Simulation summary

HSE06 gives Al2Ga3PAs4 (space group R3m) (-1.6% uniaxial deformation along [11-20]) a theoretical smallest valence-to-conduction band gap at the same k-point of 1.915 eV, a strain energy of 2.292 meV/atom and a uniaxial stress (tension positive) of -2.061 GPa.

MACE-MPA-0 (machine-learned potential) predicts that Pt5Ge (space group C2/m) has a formation energy from the elements of -0.2 eV/atom.

LAK predicts that PtPdS2 (space group Pmmm) (remark: doubtful: it includes the strain energy of another functional's geometry) has a formation energy from the elements of -0.6 eV/atom.

SevenNet-0 (machine-learned potential) gives HfMn2GeN4 (space group Cm) (remark: not the ground state) a formation energy from the elements of -0.3 eV/atom.